crystal; space group; functional; net magnetic moment μ [μ_B/atom]
ordered Sn0.25Ge0.75B3; #44; r2SCAN; 0.00
CuMg4O5; #87; r²SCAN+U+rVV10; 0.00